{"formula": "the aqueous equilibrium [B(OH)3] + H3PO4 ⇌ [B(H2PO4)(OH)2] + H2O", "case": "ligand, in any protonation state: phosphate", "xc": "DLPNO-CCSD(T)/CBS//B3LYP-D4 plus ωB97M-V/SMD solvation with no outer waters", "remark": "not checked against measurements, and ωB97M-V/SMD's mean absolute error on binding constants is 8.1 log units", "common logarithm of the reaction equilibrium constant at 25 °C": -2.3}